Computed values

DFT (r2SCAN) predicts that Sr2HfTiO6 (space group Fm-3m) (remark: doubtful: it includes the strain energy of another functional's geometry) has an alloy formation enthalpy from the Pm-3m parent compounds SrTiO3 and SrHfO3 of 3.756 meV atom⁻¹.